| Compound | System | Method | Remark | Energy relative to 0.75 anatase TiO2 + 0.25 rutile GeO2 [meV per formula unit] |
|---|---|---|---|---|
| a (001) superlattice of anatase TiO2 and GeO2 | 3 and 1 cation planes in turn, stress-free | PBEsol | not checked against measurements | 81.9 |